Simulation summary

formula, system, theory, remark, germanium-73 hyperfine tensor eigenvalue closest to zero [MHz], ⁷³Ge A-tensor principal component (second largest in magnitude) [MHz], largest-magnitude principal value of the ⁷³Ge hyperfine tensor [MHz]
zinc-blende Si0.5Ge0.5, "complex formed by a Si vacancy and a Ge vacancy (V_Si–V_Ge), an ordered alloy, charge -3, spin 1/2, about C1 symmetry, nucleus: Ge with 3 Si at 2.43 to 2.45 Å, 3.3 Å from the atom with the most spin", DFT-HSE06, "sensitive to the k-mesh; rough, as it's sensitive to the k-mesh; the isotropic part lacks core polarization", -42.4, -43.2, -46.8